Computed values

GGA-PBEsol run on Zn4Hg4S7Se [P3m1, no. 156] finished: V/N = 22 Å³ per atom